Simulation summary

With DFT-r2SCAN, we obtain for a film of ErH2 on AlP (001) an interface energy of 0.26 J/m².